Formula	Space group	System	Functional	Remark	Strain energy per atom [meV atom⁻¹]	Average in-plane stress (σ_xx + σ_yy)/2 (tensile > 0) [GPa]
monoclinic Si2GeSn	Pm, #6	+3% biaxial strain in the (010) plane	PET-MAD-S 1.6 (machine-learned potential)	-	18.32	3.871
orthorhombic SnSi3C2Ge2	Pmm2, #25	+2.4% biaxial strain in the (001) plane, other dimensions held	MACE-MPA-0 (machine-learned potential)	doubtful: it relaxed to a cell whose proportions differ from the given one's by over 8%	11.94	4.464